Task: estimate the rSCAN result for ordered In0.5Ga2.5PBi2 (P3m1).
Answer: computed band-gap energy 0.0 eV

Q: What does optB88-vdW give for Co2MnNi9 (P4/mmm) (remark: doubtful: it includes the strain energy of another functional's geometry)?
A: The enthalpy of formation is 0.0 eV per atom.

Task: estimate the DFT-HSE06 result for Se8SnTa2V (P3m1).
Answer: maximum atom-resolved spin moment 1.456 μB

Q: What does DFT (LDA) give for BaCdPd2 (Pmmn)?
A: The average DOS within approximately ±0.2 eV of the Fermi level is 0.402 states/eV per atom.

Task: estimate the DFT-PBEsol result for FeCo2InN (P4/mmm).
Answer: polycrystalline shear wave velocity 3.227 km s⁻¹ and Θ_D (elastic) 482.5 K

Task: estimate the DFT-PBEsol result for ordered Cd0.2Hg0.8S0.6Te0.4 (Imm2) (remark: without LO-TO splitting).
Answer: top zone-centre optical mode 245 cm⁻¹

Task: estimate the DFT-PBEsol result for α-cristobalite GeO2 (P41212) (+1.2% shear strain between [100] and [001]).
Answer: reciprocal of the direction-averaged inverse hole effective mass 2.706 m_e, energy relative to the unstrained structure 0.288 meV per atom and shear stress component 0.522 GPa

Task: estimate the SevenNet-0 (machine-learned potential) result for H6IrKLi2 (P-3m1).
Answer: isotropic shear modulus μ (Hill approximation) 8.56 GPa, polycrystalline Young's modulus (Hill) 22.39 GPa, second-order elastic constant C11 43.60 GPa, second-order elastic constant C12 14.67 GPa, second-order elastic constant C13 1.56 GPa and second-order elastic constant C33 51.94 GPa

Task: estimate the DFT-r2SCAN result for ordered SnS0.75Te0.25 (Amm2) (on the lattice of Pb4S3Te).
Answer: nearest-neighbor distance averaged over all atoms 2.819 angstrom and Sn-site bond length averaged over the 6 nearest neighbours 3.089 angstrom

Task: estimate the DFT-r2SCAN result for AsNi5V (P4/mmm).
Answer: magnetization M 0.2 μB per atom

Q: What does MS-PBEl give for Au2ScSn2Y (P3m1)?
A: The enthalpy of formation is -0.9 eV per atom.

Q: What does DFT (LDA) give for CrMn5Mo4Ni2 (C2/m)?
A: The average DOS within approximately ±0.4 eV of the Fermi level is 1.010 states/eV per atom.

Task: estimate the PBEsol+SOC result for GdZn5 (P6/mmm).
Answer: magnetization M 1.2 μB per atom

Task: estimate the r²SCAN+D3(BJ) result for ordered Cd0.375Hg0.625O (P1) (at 4 GPa).
Answer: cell volume per atom 14 A^3/atom

Q: What does DFT-r2SCAN give for NbCoSi (Imma)?
A: The enthalpy of formation is -0.6 eV per atom.

Q: What does PBE0-1/3 give for O2S (Aea2)?
A: The computed band-gap energy is 5.7 eV.

Task: estimate the DFT-PBEsol result for Ge3Se12Sn2Zr (P1).
Answer: enthalpy of formation -0.3 eV per atom

Task: estimate the DFT-HSE06 result for CGe (P3m1) (at 4 GPa).
Answer: electron band mass 0.45 m_e

Task: estimate the DFT-PBEsol result for As4CaNiPdSr (P1) (-0.5% uniaxial strain along [100]).
Answer: average DOS within approximately ±0.4 eV of the Fermi level 0.372 states/eV per atom, energy relative to the unstrained structure 0.131 meV per atom and tension-positive uniaxial stress -0.309 GPa

Q: What does PBE0-1/3+SOC give for Br4C6F8N2O6 (P-1)?
A: The computed E_g (direct) is 6.011 eV.

Q: What does PET-OMat-S (machine-learned potential) give for CCrGaMo (P-3m1)?
A: The cell volume per atom is 12 A^3/atom.

Task: estimate the PBEsol+DMFT result for HfMo2N4V (R3m).
Answer: computed band-gap energy 0.0 eV

Q: What does DFT-HSE06 give for Cd3PbSeTe3 (Pmm2) (+1% biaxial strain in the (001) plane, other dimensions held)?
A: The nearest-neighbor distance averaged over all atoms is 2.813 angstrom, the d_min(Se–first shell) is 2.709 angstrom and the distance from selenium to the furthest atom in its first coordination sphere is 2.948 angstrom.

Q: What does optB86b-vdW give for C11H24Cl6Ga2Te2 (P-1) (at 1 GPa)?
A: The computed band-gap energy is 3.9 eV.